Calculated properties

Within DFT (PBEsol), a (110) slab of tetragonal PdNi4 (space group I4/m, No. 87) (film thickness 8.0 Å) is found to have a surface formation energy of 2.67 J/m^2.
rhombohedral Ba3La3YO9 (space group R3, No. 146) was studied in HSE06 hybrid DFT, where its average volume per atom equals 19.0 Å³/atom.
Within r²SCAN+rVV10, cubic NbWCo4 (space group F-43m, No. 216) is found to have a D(E) averaged from about 0.4 eV below to about 0.4 eV above EF of 1.020 states/eV per atom, a spin polarization ratio near the Fermi energy of -16.02 % and a largest local spin magnetic moment μ_spin of 1.771 μB.
trigonal Cd9Al2Zn13O24 (space group P3, No. 143) (distant dopant pair) was studied in PBEsol+U, where its largest local spin magnetic moment μ_spin equals 0.000 μB.
Within rev-vdW-DF2, the (100) surface of WPd3 (space group Pmmn) (4.5 Å film) (remark: doubtful: it includes the strain energy of another functional's geometry) is found to have a surface formation energy of 2.11 J/m^2.
A (110) slab of orthorhombic Al3PAsSb (space group C2221, No. 20) (film thickness 11.0 Å) was studied in HSE06 hybrid DFT, where its calculated electronic band gap equals 0.59 eV.
Within r²SCAN+rVV10, a neutral O vacancy (V(O)) (next to 3 In and 1 Zn) in monoclinic CdZnIn4O8 (space group C2/m, No. 12) (simulation box of 28 atoms) is found to have a calculated maximum gap around the Fermi energy of 0.645 eV and a calculated gap between the highest occupied and lowest unoccupied levels of 0.645 eV.
As substituting for Te (As(Te)) (site 1 of 3) in monoclinic WMoSTe3 (space group Cm, No. 8) (1 out of 12) was studied in r2SCAN meta-GGA (remark: doubtful: it includes the strain energy of another functional's geometry), where its ΔE_sub equals 0.79 eV.
Within DFT (PBEsol), the (100) surface of HfMn4As2 (space group P42/mnm) (6.9 Å film) (remark: doubtful) is found to have a D(E) averaged from about 0.2 eV below to about 0.2 eV above EF of 0.746 states/eV per atom, a spin polarization ratio near the Fermi energy of 0.78 % and a largest local spin magnetic moment μ_spin of 3.381 μB.
A sheet of In4Se3S (space group Pm) (1 layer) was studied in HSE06+D3 (remark: doubtful), where its valence band maximum below the vacuum level equals 6.50 eV.
The neutral Rb self-interstitial (Rb(i)) in monoclinic Rb2Mn3S4 (space group C2/m, No. 12) (supercell size: 36 atoms, reference: pure elements) was studied in mBEEF (remark: not the ground state; doubtful: it includes the strain energy of another functional's geometry), where its ΔEf equals 2.36 eV.
Within r2SCAN meta-GGA, hexagonal SrIn2N2 (space group P63/mmc, No. 194) is found to have a harmonic average of the effective mass of holes over crystal directions of 0.203 m0.
The (010) surface of In4GaAs3Sb2 (space group Cm) (6.6 Å film) was studied in DFT (PBEsol), where its EA equals 4.57 eV.
orthorhombic Mg4La4BiSb3O2 (space group Amm2, No. 38) was studied in HSE06 hybrid DFT, where its D(E) averaged from about 0.4 eV below to about 0.4 eV above EF equals 0.370 states/eV per atom and its mixing energy relative to Mg2La2Sb2O and Mg2La2Bi2O in the I4/mmm structure equals 1.097 meV per atom.
tetragonal Co4Ni (space group I4/m, No. 87) was studied in MEAM (force field), where its bulk modulus B0 equals 200 GPa.
Within r2SCAN meta-GGA, a neutral Sc vacancy (V(Sc)) in monoclinic ScBi3S6 (space group P21/m, No. 11) (supercell size: 40 atoms, reference: pure elements) is found to have a ΔEf of 7.67 eV.
A (001) slab of monoclinic BaTiO3 (space group P21/m, No. 11) (film thickness 12.6 Å) was studied in PET-OMat-S (machine-learned potential), where its surface formation energy equals 0.32 J/m^2.
Within r2SCAN meta-GGA, TlSe-type InGaSe2 (space group I4/mcm, No. 140) is found to have a formation enthalpy of -0.63 eV/atom.
hexagonal La3TiAlS7 (space group P63, No. 173) was studied in DFT-LDA (remark: doubtful: it includes the strain energy of another functional's geometry), where its formation enthalpy equals -1.99 eV/atom.
Within DD-RSH-CAM+SOC, a neutral Sr vacancy (V(Sr)) in monoclinic Sr2Ag2ZrS5 (space group C2/m, No. 12) (simulation box of 30 atoms) is found to have a calculated maximum gap around the Fermi energy of 1.222 eV and a calculated gap between the highest occupied and lowest unoccupied levels of 0.393 eV.
A neutral Se-on-Pt antisite in PtSeTe (space group P21/m) (24-atom cell, from the pure elements) was studied in r2SCAN meta-GGA (remark: doubtful: it includes the strain energy of another functional's geometry), where its ΔEf equals 1.98 eV.
A (110) slab of L21 Ni2CuSb (film thickness 10.4 Å) was studied in SevenNet-l3i5 (machine-learned potential), where its surface formation energy equals 0.78 J/m^2.
Al substituting for Sn (site 2 of 3) in Sn3Ge2 (space group F222) (1 in 18) was studied in r²SCAN+SOC, where its D(E) averaged from about 0.4 eV below to about 0.4 eV above EF equals 0.118 states/eV per atom.
Within HSE06 hybrid DFT, orthorhombic Co2Ni3As2 (space group Ibam, No. 72) is found to have a D(E) averaged from about 0.4 eV below to about 0.4 eV above EF of 0.460 states/eV per atom.